tetragonal W₂N of β-Mo₂N type, bare (001) surface, ordered monolayer of the amine C18H39N (R-NH2 → RNH2*, R = octadecyl), 3.64 molecules per square nanometre, with 2 in the computational cell | r²SCAN+rVV10 on rev-vdW-DF2 geometries (remark: not checked against measurements) | substrate work function before coating: 3.92 eV
CHCHN on the Al-terminated (100) surface of NiAl | rev-vdW-DF2 | sum of net atomic Bader charges over the adsorbate: -2.37 e | work function shift on adsorption at 1 adsorbate per 1.0 nm²: -0.12 eV | highest harmonic vibrational frequency of the adsorbate: 2993 cm-1
amorphous InGaZnO4 (cooled at 270 K/ps), H atom (neighbours Zn at 1.66 Å (which has 4 O), In at 1.93 Å (5 O); nearest O at 2.39 and 2.48 Å) at an O vacancy with one H 3.0 Å away (charge -1; as H on metal; the missing O was bonded to 1 In, 1 Ga and 1 Zn; the metals nearest to the vacant site are Zn at 1.6 Å, In at 2.0 Å, Ga at 2.5 Å, Zn at 3.1 Å and Zn at 3.5 Å) | LAK on r²SCAN geometries (remark: such values missed their lab check, which had only other elements; a learned potential made the glass; it may ionize in a larger cell; metals trap two of the electrons, and in HSE06 such forms are almost never as stable as charge +1; includes a lasting rearrangement of the glass) | quadrupolar coupling C_Q(²H): -0.040 MHz | asymmetry parameter of the nuclear quadrupole interaction: 0.59
hexagonal La₂O₃ [P-3m1], Va(O)-F(O), charge -3, spin 1, on the O site with 6 La at a mean 2.73 Å and the O site with 4 La at a mean 2.39 Å, about C1 symmetry, nucleus: O with 4 La at 2.36 to 2.45 Å, 5.97 Å from the atom with the most spin | PBEsol on HSE06 geometries (remark: the ground state is unsure; the sign means little, as η is near 1) | ¹⁷O quadrupole coupling constant: 0.40 MHz
layered hexagonal phase of AlN containing zinc at 16.7% and silicon at 16.7% of the cation sites, constrained to stay flat, in-plane lattice fixed to that of wurtzite (0001) at +3% biaxial strain, one Al₃₂Zn₈Si₈N₄₈ special quasirandom structure | r²SCAN+rVV10 | effective CN of N: 3.7 | mean bond distance of N to its bonded neighbours: 1.867 Å
gas-phase addition MoO₂(C5H7O2)2 + NH₃ → Mo(NH₂O)(C5H7O2)2(OH), acac: acetylacetonate | ωB97M-V on a saddle from the learned potential OrbMol-v2 (remark: not checked against measurements; DFT didn't confirm this saddle) | electronic energy of the transition structure in step 2 of the 2-step singlet mechanism referenced to the isolated reactants: 244.6 kJ mol⁻¹
Pd2Al3 [P-3m1] | RPBE on rescaled r²SCAN geometries (remark: not checked against measurements) | ballistic conductance per cross-sectional area of the bulk crystal for [11-20] transport at 300 K: 0.546 ×10¹⁵ S/m²
amorphous In-Ga oxide (In:Ga = 1:5), O atom (bonded to 1 In and 2 Ga; 2.80 Å from the defect) at an O vacancy with two H 4.0 and 5.8 Å away (charge +2; as one H on metal and a hydroxyl; the missing O was bonded to 3 Ga; the metals nearest to the vacant site are Ga at 2.1 Å, Ga at 2.2 Å, Ga at 2.6 Å, Ga at 2.8 Å and Ga at 3.0 Å) | DFT (r2SCAN) (remark: not checked against measurements; a learned potential made the glass; includes a lasting rearrangement of the glass; without the cell's charged background, about 0.2 eV higher per unit of positive charge; with the core hole its sign may differ) | initial-state O 1s core-level shift (CLS) from the mean O binding energy in the defect-free film: 0.66 eV | initial-state ΔBE(O 1s) vs. the same atom without the defect: 0.48 eV